[r2SCAN] LaYGa2O6 [R32, #155]: reciprocal of the direction-averaged inverse hole effective mass = 1.656 m_0
[PBEsol] Nb2Co7 [C2/m], (001) surface, 11.7 Å film: electron work function = 5.00 eV
[r2SCAN] ullmannite-type IrSbSe, (001) surface plane, 6.2 Å thick film: E_surf = 1.10 J/m^2
[PBEsol] UCoGa [P-62m, #189]: a-axis length = 6.432 Å, c = 3.952 Å; vs measured: a = 6.691 Å (Fe2P type, 298 K)